1. manganese disilicide [I4/mmm, no. 139], (001)-oriented surface, 7.3 Å thick film: HSE06 (remark: doubtful) work function Φ 4.50 eV